Computed values

## hydroxylated monoclinic ZrO₂(1̄11) with 4.5 bridging OH/nm², reaction O-H* + (O)2Zr(C5H5)(NMe2)* → (O)3Zr(C5H5)* + HNMe2 (later ligand exchange; following O-H* + ZrCp(NMe2)3 → O-Zr(C5H5)(NMe2)2* + HNMe2 and then O-H* + O-Zr(C5H5)(NMe2)2* → (O)2Zr(C5H5)(NMe2)* + HNMe2; the grafted Zr is bonded to three O of the surface), 1.33 nm² surface cell
r2SCAN+rVV10 results
d(H–N) at the TS (bond formed): 1.43 Å
d(O–H) at the TS (bond cleaved): 1.16 Å
TS bond length of the shorter of the two Zr–N bonds that are cleaved: 2.39 Å
TS bond length of the longer of the two Zr–N bonds that are cleaved: 3.41 Å
lower bound on the TS imaginary frequency: 816 1/cm

## the gas-phase ion-pair formation e⁻ + Al(tBu) → Al⁺ + tBu⁻ + e⁻
CCSD(T)//ωB97X-D3(BJ) results
remark: not checked against measurements
thermochemical reaction threshold ΔE(0 K): 8.48 eV

## reaction Ti(N(CH3)2)2Cl2(g) + 4 SiHCl3(g) → TiSi2(s) + 2 SiCl4(g) + 2 CH3NCH2(g) + 6 HCl(g)
CCSD(T) with measured sublimation enthalpies and rev-vdW-DF2's formation energy of the solid results
ΔH_rxn(298 K): 6.67 eV

## wurtzite AlN in P63mc, interstitial N, charge +1, spin 1, about Cs symmetry, nucleus: Al with 4 N at 1.84 to 1.90 Å, 1.9 Å from the atom with the most spin
HSE06 results
remark: the isotropic part lacks core polarization
isotropic ²⁷Al HFCC: 23.4 MHz
axial hyperfine coupling constant b of ²⁷Al with A∥ = a + 2b: 4.56 MHz

## gas-phase dipolar dissociation e⁻ + Ga(GeH₃)Cl₂ → GaCl₂⁻ + GeH₃⁺ + e⁻
PBE0-D3(BJ)//ωB97X-D3(BJ) results
remark: not checked against measurements
thermochemical reaction threshold ΔE(0 K): 7.82 eV

## gas-phase dissociative ionization e⁻ + RhCp(CO)(N2) → RhCp(CO)⁺ + N2 + 2 e⁻
B2GP-PLYP-D3(BJ)//ωB97X-D3(BJ) results
remark: not checked against measurements
thermochemical reaction threshold ΔE(0 K): 8.10 eV

## the reaction SiHCH2CHCH2* → SiCH2CHCH2* + H* on Ni/Si-terminated NiSi(111)
harmonic transition-state theory on RPBE//rev-vdW-DF2 results
remark: a pose that displaces a surface atom is lower; the saddle is mainly another motion than the bond's breaking
log10 of the reverse rate constant in s⁻¹ at 300 °C, per site at unit coverages: 4.0

## Si-doped t-Hf₀.₅Zr₀.₅O₂ (P42/nmc, 6.25% Si on cation sites), coherent with the (111) plane of the polar phase at -3% biaxial strain, in its own most stable orientation, one SQS supercell (Hf₁₅Zr₁₅Si₂O₆₄)
PBEsol results
remark: the same calculation in r2SCAN+rVV10 missed its lab check; the monoclinic phase is strongly distorted; the tetragonal cell is distorted, and is tetragonal only on average
relative phase energy with the monoclinic film taken as zero: -35.7 meV per formula unit